According to r²SCAN, Au1 Y3 Zn3 (space group Imm2, #44) has an average partial charge on yttrium by Bader partitioning of 1.55 e, an average partial charge on gold by Bader partitioning of -1.60 e and an average partial charge on zinc by Bader partitioning of -1.01 e.
At the r²SCAN+rVV10 level, NH4OCN (space group P4/nmm) shows an average partial charge on carbon by Bader partitioning of 2.00 e, an average partial charge on hydrogen by Bader partitioning of 0.50 e, an average partial charge on oxygen by Bader partitioning of -1.28 e and an average partial charge on nitrogen by Bader partitioning of -1.36 e.